Calculated properties

[DFT (PBEsol)] orthorhombic VTi2CN2 (Imm2, no. 44): volume per atom = 9.2 Å³ per atom
[rev-vdW-DF2] tetragonal MnSiF6 (P4/mmm, no. 123): theoretical density = 2.802 g/cm3, average distance from each atom to its closest neighbor = 1.802 angstrom, cell parameter a = 3.802 angstrom, unit-cell parameter c = 8.080 angstrom, avg. NN distance at the Mn site (4 neighbors) = 1.901 angstrom